Computed values

the gas-phase oxygen transfer Co(CH2CHCH2)(CO)2 + N2O → CoO(CH2CHCH2)(CO)2 + N2 | ωB97M-V//ωB97X-D3(BJ) (remark: this method missed its lab check on transition metals' reaction enthalpies; a species has a lower, rearranged form) | reaction enthalpy at 298 K: -72.5 kJ/mol | Gibbs energy of reaction at 100 °C and 1 bar: -81.1 kJ/mol | Gibbs energy of reaction at 200 °C and 1 bar: -83.4 kJ/mol | Gibbs energy of reaction at 300 °C and 1 bar: -85.9 kJ/mol | Gibbs energy of reaction at 400 °C and 1 bar: -88.5 kJ/mol
gas-phase abstraction Ru(C2H5)Cp(CO)2 + Cl → Ru(CH3CH)Cp(CO)2 + HCl | PW6B95-D3(BJ)//ωB97X-D3(BJ) (remark: the same calculation in ωB97M-V missed its lab check on transition metals' reaction enthalpies) | reaction enthalpy at 298 K: -29.4 kJ/mol
insertion NbCl5(g) + SiHCl(g) → Nb(SiHCl2)Cl4(g) | ωB97M-V//ωB97X-D3(BJ) (remark: this method missed its lab check on transition metals' reaction enthalpies; an atom bridges the metal and another atom in the product) | reaction enthalpy at 298 K: -192.6 kJ/mol | Gibbs energy of reaction at 100 °C and 1 bar: -132.2 kJ/mol | Gibbs energy of reaction at 200 °C and 1 bar: -115.6 kJ/mol | Gibbs energy of reaction at 300 °C and 1 bar: -99.0 kJ/mol | Gibbs energy of reaction at 400 °C and 1 bar: -82.5 kJ/mol
gas-phase reaction of RhF6 with (CH3)2NNH2 to form Rh(CH3N(CH3)NH)F5 by proton transfer and HF elimination | PW6B95-D3(BJ)//ωB97X-D3(BJ) (remark: the same calculation in ωB97M-V missed its lab check on transition metals' reaction enthalpies; a species has a lower, rearranged form) | reaction enthalpy at 298 K: -401.1 kJ/mol
insertion HfF4(g) + SiHCl(g) → Hf(SiHClF)F3(g) | PW6B95-D3(BJ)//ωB97X-D3(BJ) (remark: the same calculation in ωB97M-V missed its lab check on transition metals' reaction enthalpies; an atom bridges the metal and another atom in the product) | reaction enthalpy at 298 K: -103.2 kJ/mol
gas-phase addition Mo((CH3)3CN)2Cl2 + BH3 → MoH(BH2NC(CH3)3)((CH3)3CN)Cl2 | r2SCAN-D4//ωB97X-D3(BJ) (remark: not checked against measurements; a species has a lower, rearranged form) | reaction enthalpy at 298 K: -93.2 kJ/mol
the gas-phase protolysis Pt(CH3)CpF2 + HF → PtCpF3 + CH4 | r2SCAN-D4//ωB97X-D3(BJ) (remark: the same calculation in ωB97M-V missed its lab check on transition metals' reaction enthalpies) | reaction enthalpy at 298 K: 42.9 kJ/mol
metathesis reaction Ga(C2H5)2(CH3) + Al(CH3)3 → Ga(C2H5)(CH3)2 + Al(C2H5)(CH3)2 in the gas phase | r2SCAN-D4//ωB97X-D3(BJ) (remark: not checked against measurements) | reaction enthalpy at 298 K: 3.4 kJ/mol
homogeneous gas-phase step Cu(Me-amd) + CH3 ⟶ Cu(CH3NC(CH3)NCH2) + CH4, with Me-amd = N,N'-dimethylacetamidinate, Me-amd: N,N'-dimethylacetamidinate | PBE0-D3(BJ)//ωB97X-D3(BJ) (remark: the same calculation in ωB97M-V missed its lab check on transition metals' reaction enthalpies) | reaction enthalpy at 298 K: -114.8 kJ/mol
gas-phase oxidative addition CuCp + HCl → CuHCpCl | PBE0-D3(BJ)//ωB97X-D3(BJ) (remark: the same calculation in ωB97M-V missed its lab check on transition metals' reaction enthalpies; a species has a lower, rearranged form; the path may end in a higher isomer of the product; a species is a high-lying triplet, not what would really form) | reaction enthalpy at 298 K: 62.2 kJ/mol
gas-phase abstraction Rh(cod)Cp + F → Rh(cyclo[CH2CH2CHCHCH2CHCHCH])Cp + HF, cod: 1,5-cyclooctadiene | ωB97M-V//ωB97X-D3(BJ) (remark: this method missed its lab check on transition metals' reaction enthalpies) | reaction enthalpy at 298 K: -189.5 kJ/mol | Gibbs energy of reaction at 100 °C and 1 bar: -199.2 kJ/mol | Gibbs energy of reaction at 200 °C and 1 bar: -202.1 kJ/mol | Gibbs energy of reaction at 300 °C and 1 bar: -205.1 kJ/mol | Gibbs energy of reaction at 400 °C and 1 bar: -208.1 kJ/mol
the gas-phase reaction Hf(MeCp)2(CH3)2 + Si(OH)(CH3)(OSiH3)2 → Hf(OSi(CH3)(OSiH3)2)(MeCp)(CH3)2 + MeCpH, second reactant: a molecular model of a silanol beside a methyl; surface modeled: a low-k organosilicate; MeCpH: 1-methylcyclopentadiene | r2SCAN-D4//ωB97X-D3(BJ) (remark: not checked against measurements) | reaction enthalpy at 298 K: -24.4 kJ/mol
metathesis reaction Al(CH3)2Cl + SiF4 → Al(CH3)ClF + SiF3CH3 in the gas phase | r2SCAN-D4//ωB97X-D3(BJ) (remark: not checked against measurements) | reaction enthalpy at 298 K: -56.4 kJ/mol
gas-phase reaction Ta(CH3)3Cl2 + PH3 → Ta(CH3)2(PH2)Cl2 + CH4 | ωB97M-V//ωB97X-D3(BJ) (remark: this method missed its lab check on transition metals' reaction enthalpies) | reaction enthalpy at 298 K: -40.2 kJ/mol | Gibbs energy of reaction at 100 °C and 1 bar: -40.9 kJ/mol | Gibbs energy of reaction at 200 °C and 1 bar: -41.2 kJ/mol | Gibbs energy of reaction at 300 °C and 1 bar: -41.4 kJ/mol | Gibbs energy of reaction at 400 °C and 1 bar: -41.6 kJ/mol
metathesis reaction ScBr3 + SiH2I2 → ScBr2I + SiH2BrI in the gas phase | PW6B95-D3(BJ)//ωB97X-D3(BJ) (remark: not checked against measurements) | reaction enthalpy at 298 K: 2.6 kJ/mol
silylation channel of the gas-phase Pt(CH3)2(CO)2 + Si2H6 reaction leading to Pt(SiH3)(CH3)(CO)2 + SiH3CH3 | CCSD(T)//ωB97X-D3(BJ) (remark: not checked against measurements) | reaction enthalpy at 298 K: -80.9 kJ/mol